DFT results

crystal & symmetry & case & functional & remark & result \\
\hline
w-Al$_{0.67}$Sc$_{0.33}$N:Ga with Ga at 16.7% of cation sites & - & (0001) film, ε$_{xx}$ = ε$_{yy}$ = +1%, single SQS cell (Al$_{24}$Sc$_{16}$Ga$_8$N$_{48}$) & r2SCAN+rVV10 & - & effective number of nearest neighbors of Al 4.0; mean bond length of aluminum atoms 1.912 angstrom; effective number of nearest neighbors of Sc 4.0; mean bond length of scandium atoms 2.085 angstrom; effective number of nearest neighbors of Ga 4.0; mean bond length of gallium atoms 1.971 angstrom \\
α-quartz silica & P3$_2$21 & (P$_{Si}$ + V$_{O}$) complex, most stable geometry for each charge state & DD-r2SCAN & not checked against measurements & V$_{rel}$ (q = 0) -8.1 Å^3 \\
clean Ge(001) 2×1 & - & reaction GaCl3(g) → GaCl2* + Cl* (dissociative adsorption; the two halves go to opposite ends of two neighbouring dimers) at whichever two nearby dimer atoms give the lowest path (bare Ge and bare Ge), 2.56 nm² supercell & HSE06-D3(BJ)//r2SCAN+rVV10 & not checked against measurements & adsorption energy before reaction (negative if bound) -2.32 eV; reaction energy at the most stable site found, from separated reactants to product -1.94 eV \\
diamond cubic Si & Fd-3m & interstitial Tc, charge -1, spin 1, about Td symmetry, nucleus: Tc with 10 Si at 2.44 to 2.72 Å, part of the defect and with the most spin & DD-PBE0 on HSE06 geometries & not checked against measurements; sensitive to the k-mesh & quadrupole coupling eQVzz/h of ⁹⁹Tc 0.00 MHz \\
tungsten mononitride (WN) & Pm-3m & interstitial F (F$_{i}$) diffusion, F on the N site with that atom kicked out in the ground state, at the highest saddle point for 3D diffusion, where F has 3 W and 3 N neighbors & r2SCAN & rough, from a coarse k-mesh & V$_{rel}$ 11.4 Å^3 \\
gaseous Ru(PF3)4 & - & name: tetrakis(trifluorophosphine)ruthenium & PBE0-D3(BJ)//ωB97X-D3(BJ) & - & electronic energy difference (triplet minus singlet) 0.36 eV \\
gallium nitride (GaN) & - & Ge$_{Ga}$ center, charge state +1 & r2SCAN & such values missed their lab check & initial-state N 1s core-level shift (CLS) in binding energy vs. pristine bulk, mean over 4 atoms 1.9 Å from the defect centre 0.96 eV \\
one Ag atom on free-standing monolayer 1H-MoS2 with one S vacancy in the upper face & - & where it lands from below & r2SCAN+rVV10 & this method missed its lab check & z (mid-plane of the sheet = 0) -3.42 angstrom \\
the fourth transition state in the aqueous cleavage of the Si-Si bond of Si(OH)3-SiH3 (a cluster model of silicon) by HF2⁻ with NH4⁺ & - & 3 further explicit waters, etchant at 1 mol/L, its parts already together, associative path; at this point: 2 H transfers & ωB97M-V/SMD//B3LYP-D4 & - & intrinsic atomic orbital (IAO) charge on the Si center 1.96 e; partial charge on the leaving silicon from intrinsic atomic orbital analysis -0.21 e \\
a 5-layer stack of MoSe2 in AbA BcB CaC AbA BcB stacking & - & sites lettered from the bottom, anions in capitals & rev-vdW-DF2 & not checked against measurements & vertical distance between the adjacent surface atomic planes of layers 1 and 2, counted from the bottom 3.154 angstrom; vertical distance between the adjacent surface atomic planes of layers 2 and 3, counted from the bottom 3.155 angstrom; vertical distance between the adjacent surface atomic planes of layers 3 and 4, counted from the bottom 3.155 angstrom; vertical distance between the adjacent surface atomic planes of layers 4 and 5, counted from the bottom 3.154 angstrom \\
Al$_2$O$_3$ (amorphous, 7.2 surface F per nm²) & - & reaction F* + SiMe3(NMe2) → NMe2* + SiMe3F (SiMe3(NMe2) = (dimethylamino)trimethylsilane), surface cell area 1.11 nm² & HSE06-D3(BJ)//r2SCAN+rVV10 & not checked against measurements; one patch of a glass that a learned potential made; other bonds change too; the slab has a lower form & E(adsorbed products) − E(separated reactants) -0.44 eV; reaction energy from the separated reactants to the separated products 0.57 eV; E$_{des}$ of the gaseous product 1.02 eV \\
amorphous In-Ga oxide (In:Ga = 1:1) & - & O atom (bonded to 1 In and 2 Ga; 3.57 Å from the defect) at interstitial H (charge -1; as H on metal; nearest metals Ga at 1.7 Å, In at 2.0 Å, Ga at 2.7 Å, In at 3.3 Å and In at 3.3 Å) & LAK on r2SCAN geometries & such values missed their lab check; a learned potential made the glass; usually not the lowest form at this charge & ¹⁷O quadrupolar coupling constant C_Q 5.62 MHz \\
bare W(110) & - & reaction MoCl5 → MoCl4* + Cl* at a full inhibitor layer of 1,3-diisopropylimidazol-2-ylidene (bound by IiPr → C9H15N2* + ½ H2; 1.3 per nm²), less one molecule per cell,, 1.48 nm² cell, gas at 10 Pa & transition-state theory on r2SCAN+rVV10 & not checked against measurements; from a constrained structure, not a true saddle; with estimated vibrations & log k$_b$ (base 10, backward reaction, s⁻¹) at 400 °C 11.2; log10 of the probability of reaction per gas-surface collision at 400 °C 0.0 \\
SiH$_2$CH$_3$(a) → SiHCH$_3$(a) + H(a) on NiSi(111)-Ni/Si & - & - & rev-vdW-DF2 & this method missed its lab check & E$_a$ from the adsorbed reactant 0.40 eV \\
layered hexagonal (held flat) AlN with Y on 4.17% of the cation sites & - & stress-free, one quasi-random Al46Y2N48 cell & LDA & not checked against measurements & lattice constant a 3.306 angstrom; lattice constant c 4.151 angstrom \\
ditantalum nitride (Ta$_2$N) & P-31m & neutral V$_{Ta}$ center, with pure tantalum as the reservoir for the removed atom & RPBE on rescaled r2SCAN geometries & not checked against measurements & formation energy 2.2 eV \\
inward migration of atomic hydrogen at the (111) surface of copper & - & the most weakly bound atom of an adsorbed layer of 9.9 H atoms/nm² (5 per cell), with the others left on the surface, from its most stable site up to 2.15 Å deep to that 2.15 to 4.3 Å deep, no tunneling & rev-vdW-DF2 + harmonic transition-state theory & not checked against measurements & rate constant at 200 °C expressed as log₁₀(k/s⁻¹) 8.7; rate constant at 300 °C expressed as log₁₀(k/s⁻¹) 9.4; rate constant at 400 °C expressed as log₁₀(k/s⁻¹) 9.9 \\
N on O's site in amorphous InGaZnO4 & - & at an O site originally bonded to Ga at 1.85 Å, Ga at 1.86 Å, Zn at 2.11 Å, Fermi level at the conduction band minimum, against ½N2 and ½O2 & DD-PBE0 & a learned potential made the glass; not checked against measurements, and a related check on crystals missed; one site in one model & ΔE$_f$ (charge -1) 3.30 eV \\
gaseous InClBr2 & - & name: dibromochloroindium & ωB97M-V//ωB97X-D3(BJ) & - & In 5s character of the excess-electron orbital in the relaxed anion 38 %; Br 4p character of the excess-electron orbital in the relaxed anion 26 %; In 5p character of the excess-electron orbital in the relaxed anion 19 %; Cl 3p character of the excess-electron orbital in the relaxed anion 10 %; proportion of the added electron's orbital lying outside the occupied shells of the free atoms at the optimized anion geometry 7 %; r$_{rms}$ of the extra electron's orbital in the relaxed anion 2.3 angstrom \\
amorphous WO3 with 4.1 OH per nm² (a model of tungsten's native oxide) & - & inhibitor layer of ethanol (bound by EtOH + OH* → C2H5O* + H2O), 1.46 nm² cell & ωB97M-V//r2SCAN+rVV10 & r2SCAN+rVV10 missed its lab check on layers' densities and losses; another form might fill its gaps; one patch of a glass that a learned potential made; this layer may not form & reaction energy per newly adsorbed molecule as the surface density rises from 2.7 to 3.4 molecules/nm² -0.05 eV; reaction energy per newly adsorbed molecule as the surface density rises from 3.4 to 4.1 molecules/nm² 0.17 eV \\
AlSb & F-43m & C on Al's site, charge +1, no free-carrier scattering, 1e20 defects/cm³ & PBEsol (partly with r2SCAN force constants) + T-matrix and Boltzmann transport & the same calculation in r2SCAN missed its lab check on dopants that give free carriers; the defect's scattering is probably a little low & phononic thermal conductivity k$_{ph}$ at 200 K 37.4 W/mK; phononic thermal conductivity k$_{ph}$ at 400 K 19.2 W/mK; phononic thermal conductivity k$_{ph}$ at 600 K 12.8 W/mK \\
w-GaN:Sc with Sc at 37.5% of cation sites & - & σ = 0, single SQS configuration, Ga$_{30}$Sc$_{18}$N$_{48}$ & r2SCAN+rVV10 & - & effective number of nearest neighbors of Ga 4.0; mean bond length of gallium atoms 1.962 angstrom; effective number of nearest neighbors of Sc 4.0; mean bond length of scandium atoms 2.076 angstrom; effective number of nearest neighbors of N 3.9; mean bond length of nitrogen atoms 1.997 angstrom \\
V_O with added S near the a-Al$_2$O$_3$/a-InGaZnO$_4$ interface & - & a-InGaZnO$_4$ side of interface 1, d = 6.4 Å & HSE06 & one site in one model; its depth differs with its charge & total spin magnetic moment (q = +3) 1 Bohr magnetons; shortest bond distance from the S atom, to a neighbouring O, charge state +3 1.549 angstrom; IAO charge of the S atom, charge state +3 0.35 e; largest local magnetic moment by Hirshfeld analysis, on S, charge state +3 0.42 Bohr magnetons \\
MoCl$_4$(ads) on NH-precovered Mo(110) with a NH areal density of 10.7 × 10^14 cm⁻² & - & supercell area of 1.12 nm² & rev-vdW-DF2 & the layer rearranges into a higher form than its reference, and a lower one may exist; an adsorbed state may be short-lived & total net Bader charge summed over the adsorbate atoms -1.11 e; ΔΦ$_{ads}$ 1.72 eV; top harmonic vibrational frequency of the adsorbed species 321 1/cm \\